Calculated properties

## LaLuO<sub>3</sub> crystallized in a perovskite lattice, epitaxial (110) film, in-plane biaxial strain of +2%, orthorhombic Pnma
DFT-LDA results
remark: not checked against measurements
energy cost of straining the stress-free cell: 20.4 meV per formula unit
average in-plane normal stress (positive in tension): 3.0 GPa

## gas-phase dissociation CoCp(CO)(NMe3)⁺ → Co(CO)(NMe3) + Cp⁺
ωB97M-V//ωB97X-D3(BJ) results
remark: not checked against measurements
dissociation energy (T = 0 K): 5.61 eV

## W substituting for Ru at the coincidence interface of RuAl(110) with Si-terminated 3C-SiC(111), one solute atom per 1.64 nm², matched at 13:20 surface cells, rotated by 16.1°, SiC strained by 0.8% and -1.3%
RPBE results
remark: the same calculation in r2SCAN missed its lab check; an idealized interface, with no sites tried inside the SiC
change in Griffith work of interfacial separation per solute atom (Rice-Wang, negative if embrittling), solute on the RuAl fracture surface: -0.71 eV

## a-InZnO (In:Zn = 5:1), O atom (bonded to 3 In at 2.02 to 2.10 Å), quenched structure 4, no defects
r²SCAN results
remark: such values missed their lab check; a learned potential made the glass
C_Q (e²qQ/h) of ¹⁷O: 4.95 MHz
η (EFG): 0.43

## wurtzite ZnS alloyed with Mg at 33.3% of the cation sites, fully relaxed Zn<sub>32</sub>Mg<sub>16</sub>S<sub>48</sub> supercell, one special quasi-random structure
r2SCAN+rVV10 results
remark: not checked against measurements
longitudinal acoustic velocity along c (open circuit): 6.17 km/s

## interstitial H near the a-La<sub>2</sub>O<sub>3</sub>/a-SiO<sub>2</sub> interface, layer: amorphous La<sub>2</sub>O<sub>3</sub>, distance from interface 1: 4.0 Å, bonded atoms: 1 La + 1 O (charge +1), 3 La (charge -1)
HSE results
remark: one site in one model; a metastable level; the H stays a proton, with its electrons on the stack's own atoms; a charge may be bound only by the small cell; this method missed its lab check
ε<sub>vert</sub>(0→+1) − E<sub>VBM</sub>(a-La<sub>2</sub>O<sub>3</sub>): 2.97 eV
E<sub>relax</sub> after vertical transition (0 → +1): 1.15 eV
ΔQ between the relaxed geometries of charge states +1 and 0: 5.0 amu^½ Å

## HfO<sub>2</sub> (space group Pca2<sub>1</sub>, #29), Ti<sub>Hf</sub>–Zr<sub>Hf</sub>, charge -2, spin 1, about C1 symmetry, nucleus: O with 1 Zr at 2.03 Å, 1 Hf at 2.04 Å and 1 Ti at 2.15 Å, 2.15 Å from the atom with the most spin
DD-PBE0 on HSE06 geometries results
remark: the electron may be partly the host's own; the sign means little, as η is near 1
electric quadrupole interaction constant eQV_zz/h of O-17: 1.10 MHz

## β-Ga2O3 (space group C2/m), N on O's site next to interstitial Ga, charge +1, spin 1/2, on the O site with 3 Ga at a mean 1.87 Å, about Cs symmetry, nucleus: Ga with 3 O at 1.85 to 1.95 Å, 1 N at 1.96 Å and 1 Ga at 2.52 Å, part of the defect and with the most spin
r2SCAN on HSE06 geometries results
remark: this charge is never the stable one; the isotropic part lacks core polarization; in a test radical the isotropic part was over 25% off the all-electron value
isotropic hyperfine parameter a(⁶⁹Ga): 1741 MHz
anisotropic part (A∥ − a<sub>iso</sub>)/2 of the ⁶⁹Ga hyperfine interaction: 59.5 MHz

## ZrSiO4 (space group I41/amd), interstitial Au
DD-RSH-CAM results
remark: a lower state may be missing; spin-orbit coupling matters here, and is left out; the carriers may be the host's own; less sure for a partly filled d or f shell; a charge may not be stable; this method missed its lab check
E(4+/3+) - E<sub>VBM</sub>: 0.83 eV
E<sub>CBM</sub> - E(4+/3+): 7.17 eV

## a-InGaO (In:Ga = 1:2), Ga atom (with a share of the trapped electrons; neighbours O at 1.84, 1.92 and 1.99 Å; nearest metal In at 2.58 Å; 4.33 Å from the defect) at interstitial H (charge -1; as a hydroxyl; nearest metals Ga at 2.4 Å, In at 2.7 Å, Ga at 2.8 Å, Ga at 3.1 Å and Ga at 3.2 Å)
r²SCAN results
remark: a learned potential made the glass; metals trap two of the electrons, and in HSE06 such forms are almost never as stable as charge +1; includes a lasting rearrangement of the glass
Δn<sub>s</sub> in the atomic sphere relative to the same atom without the defect: 0.16

## α-cristobalite SiO<sub>2</sub>(101) surface with 4.9 single silanols/nm², etch step (*NH)SiF(CH3)2 + HCl(g) → *NH2 + SiClF(CH3)2(g) (HCl breaking the last Si-N back bond), lateral cell size: 1.63 nm²
RPBE//r2SCAN+rVV10 results
remark: not checked against measurements; a proton is already shared or passed in the adsorbed state
energy of adsorption before reaction (negative = favourable): -0.24 eV

## sublimation In2(C7H16NO)2(tBu)4(s) → In2(C7H16NO)2(tBu)4(g) (C7H16NO has SMILES CC(C)(C)NCCC[O-]), ordered model of a disordered molecular solid, space group C2/c, 4 formula units in the primitive cell, assumed isostructural with the gallium analog
rev-vdW-DF2 results
remark: this method missed its lab check on differences between like compounds; this functional's sublimation energies depend on the pseudopotentials
magnitude of the static lattice energy (vibrations neglected): 172.6 kJ mol⁻¹
ΔH<sub>subl</sub> at 298 K (est., static energy less 2RT): 167.6 kJ mol⁻¹
negative of the intermolecular lattice energy: 197.4 kJ mol⁻¹
ΔE<sub>relax</sub> (isolated molecule, crystal geometry → optimized geometry): -24.9 kJ mol⁻¹

## HfZrO4 (space group P-1), Re on Hf's site, an ordered alloy
r2SCAN with HSE06 band edges results
remark: spin-orbit coupling matters here, and is left out; less sure for a partly filled d or f shell; the host's gap may be too narrow
E(3+/2+) - E<sub>VBM</sub>: 1.40 eV
E<sub>CBM</sub> - E(3+/2+): 3.98 eV
E(2+/+) - E<sub>VBM</sub>: 1.92 eV
E<sub>CBM</sub> - E(2+/+): 3.46 eV
E(+/0) - E<sub>VBM</sub>: 2.98 eV
E<sub>CBM</sub> - E(+/0): 2.40 eV

## amorphous GeS2, reaction Ge-S + NH3 → Ge-NH2 + H-S of one molecule with one Ge-S bond, at one 2.42 Å bond picked for a low product, with the attacked Ge bonded to 2 S, and the leaving S to 2 Ge at an angle of 89° to the bond
transition-state theory on r2SCAN+rVV10 results
remark: not checked against measurements; a learned potential made the glass; the highest of 2 saddles; includes a lasting rearrangement of the glass; no tunnelling or back reaction
log₁₀ of the pseudo-first-order rate constant per bond in s⁻¹, in equilibrium with gas at 1 bar and 400 °C: 3.6
log₁₀ of the pseudo-first-order rate constant per bond in s⁻¹, in equilibrium with gas at 1 bar and 900 °C: 4.9

## Ru at the Σ7 (321) symmetric tilt boundary with a [-111] tilt axis in fcc copper, substitutional at Cu site, 4.18 solute atoms/nm²
DFT-LDA results
remark: the functionals differ on the solute's moment
magnetic moment of the Ru impurity: 0.00 μ_B

## alpha-Co, vacancy-assisted diffusion of substitutional W on Co sites, path: the lowest for long-range travel
GGA-PBEsol results
remark: the same calculation in RPBE missed its lab check
lowest principal value of the elastic dipole difference, saddle point minus orientation-averaged ground state (positive = expansive): -3.0 eV
middle eigenvalue of ΔP = P<sub>saddle</sub> − ⟨P<sub>ground</sub> state⟩, with ⟨ ⟩ the average over orientations (positive for lattice expansion): 2.2 eV
max. principal value of the migration dipole tensor, transition state minus orientational average of the ground state (> 0 for expansion): 6.0 eV

## amorphous Ga-Zn oxide (Ga:Zn = 5:1), Ga atom (neighbours O at 1.81, 1.90, 1.91, 1.94 and 2.15 Å; nearest metal Ga at 2.94 Å; 3.14 Å from the defect) at an O vacancy holding one H (charge 0; as H on metal; the missing O was bonded to 2 Ga and 1 Zn; nearest metals Ga at 1.6 Å, Zn at 2.1 Å, Ga at 2.8 Å, Ga at 3.1 Å and Ga at 3.2 Å)
HSE06 on r2SCAN geometries results
remark: not checked against measurements; a learned potential made the glass; this method's Ga and In couplings were 30 to 70% too small in two measured radicals; the isotropic part lacks core polarization; this form is never the stable one in HSE06
isotropic hyperfine coupling a<sub>iso</sub> of gallium-69: 65.4 MHz
gallium-69 principal hyperfine value of least magnitude: 64.2 MHz
intermediate-magnitude principal value of the ⁶⁹Ga hyperfine tensor: 64.7 MHz
principal value of A(⁶⁹Ga) with the largest magnitude: 67.1 MHz

## α-GaN, F<sub>N</sub>–In<sub>Ga</sub>, in the q = 0 charge state
r²SCAN results
remark: such values missed their lab check
initial-state N 1s core-level binding energy shift relative to the pristine crystal for an atom 3.0 Å from the defect center: -0.17 eV
initial-state N 1s core-level binding energy shift relative to the pristine crystal for an atom 3.1 Å from the defect center: 0.31 eV
average initial-state N 1s core-level shift (CLS, binding-energy scale) from pristine bulk for 2 atoms in the shell 3.2 Å from the defect center, lower in value of the shell's 2 environments: -0.45 eV
initial-state N 1s core-level binding energy shift relative to the pristine crystal, averaged over 2 atoms at 3.2 Å from the defect center (higher value of 2 inequivalent site types at that distance): 0.29 eV
initial-state N 1s core-level binding energy shift relative to the pristine crystal for an atom 3.3 Å from the defect center: 0.09 eV
initial-state N 1s core-level binding-energy shift relative to the perfect crystal, averaged over 2 atoms 3.4 Å from the defect center: -0.01 eV

## BiSbTe<sub>3</sub> (space group P2/m, #10), W<sub>Sb</sub> center, atomically ordered alloy
r2SCAN+rVV10 results
nearest-neighbour distance d<sub>NN</sub> of W (neighbour: Te), charge 0: 2.80 angstrom
tungsten displacement from the lattice site in the 0 charge state: 0.18 angstrom

## Au replacing Si near the interface of SiO<sub>2</sub> on Si(001), 3.6 Å deep in Si, measured from interface 1
TASK results
remark: one site in one model; one charge is only metastable
+1/0 trap level above the silicon valence band edge: -0.14 eV
-1/-2 trap level above the silicon valence band edge: 1.29 eV

## Cl on O's site in amorphous In-Ga-Zn oxide (In:Ga:Zn = 2:3:1), mean over sites
r2SCAN + transition-state theory results
remark: a learned potential made the glass; not checked against measurements; a lower hop is often missed; one hop doesn't show how mobile it is
log10 of the lowest-barrier hop rate per second, charge +1, Cl moving to another site, at 100 °C: -3.0
log10 of the lowest-barrier hop rate per second, charge +1, Cl moving to another site, at 250 °C: 1.7
log10 of the lowest-barrier hop rate per second, charge +1, Cl moving to another site, at 400 °C: 4.3

## LaCl3(10-10), reaction La(acnac)* + Cl* + Hacnac(g) → La(acnac)2* + HCl(g) (acnac = 4-iminopent-2-en-2-olate) at a top La atom (originally bonded to 8 Cl), 1.96 nm² cell
rev-vdW-DF2//r2SCAN+rVV10 results
remark: not checked against measurements
ΔE of ligand uptake: 0.06 eV

## NNb<sub>2</sub> (space group P-31m, #162), V_Nb–F complex, F with 3 Nb and 3 N neighbors
r²SCAN results
remark: not checked against measurements
vacancy trapping energy of interstitial fluorine neglecting zero-point energy (positive when trapping is favorable): 2.35 eV
binding energy E<sub>b</sub> between the vacancy and the F interstitial (zero-point vibrations included, positive if binding is favourable): 2.37 eV

## monoclinic O<sub>2</sub>Zr, Al<sub>Zr</sub>–F<sub>O</sub>, S = 1/2 center of charge +1 and roughly C1 symmetry, on the O site coordinated by 3 Zr at 2.09 Å on average
DD-PBE0 on HSE06 geometries results
remark: a lower, rearranged state exists
net unpaired spin on all aluminum atoms combined: 0.00 electrons
net unpaired spin on all fluorine atoms combined: 0.00 electrons
net unpaired spin on all oxygen atoms combined: 1.03 electrons
net unpaired spin on all zirconium atoms combined: -0.03 electrons